Cs2Rb2AuI2Cl in P2/m / SevenNet-l3i5+D3(BJ) (machine-learned potential) / transverse wave speed c_T in a polycrystalline solid: 1.029 km/s / elastic-constant Debye temperature T_D: 95.46 K
FeGa2S4 in P-42m / PBEsol (remark: not the ground state) / transverse wave speed c_T in a polycrystalline solid: 2.816 km/s / elastic-constant Debye temperature T_D: 342.7 K
ordered In0.25Ga0.25Al0.5Sb0.75As0.25 in Cm / r2SCAN / transverse wave speed c_T in a polycrystalline solid: 2.029 km/s / elastic-constant Debye temperature T_D: 236.4 K
Cu2ZnSiO4 in C2/m / PBEsol / transverse wave speed c_T in a polycrystalline solid: 3.287 km/s / elastic-constant Debye temperature T_D: 503.9 K
Y2RhGe in Amm2 / HSE06 / transverse wave speed c_T in a polycrystalline solid: 2.127 km/s / elastic-constant Debye temperature T_D: 253.5 K
Au4SnPbSb4 in C2/m / PET-OMAD-S (machine-learned potential) / transverse wave speed c_T in a polycrystalline solid: 1.180 km/s / elastic-constant Debye temperature T_D: 137.9 K
ordered MgSb1.5As0.5 in C2 / HSE12s / transverse wave speed c_T in a polycrystalline solid: 1.921 km/s / elastic-constant Debye temperature T_D: 207.2 K
Sr4NiPtCu2P4 in Imm2 / PBEsol / transverse wave speed c_T in a polycrystalline solid: 2.837 km/s / elastic-constant Debye temperature T_D: 344.7 K